Computed values

r²SCAN+U and HSE06 predicts that NiO$_{8}$P$_{2}$Ti in R3 has a largest shear thickness coupling k2 of 0.3 %, a largest clamped film e31f of 0.11 C/m² and a largest harvesting figure of 0.14 GPa.
r²SCAN gives Ge$_{2}$N$_{3}$Na in Cmc2$_{1}$ a largest shear thickness coupling k2 of 3.0 %, a largest clamped film e31f of 0.64 C/m² and a largest harvesting figure of 4.9 GPa.
r²SCAN predicts that La11Y5O24 in C2 has a largest shear thickness coupling k2 of 0.1 %, a largest clamped film e31f of 0.05 C/m² and a largest harvesting figure of 0.02 GPa.
r²SCAN+rVV10 and r²SCAN predicts that Ag$_{3}$NbSe$_{2}$Te$_{2}$ in Cmm2 has a largest shear thickness coupling k2 of 2.0 %, a largest clamped film e31f of 0.14 C/m² and a largest harvesting figure of 0.33 GPa.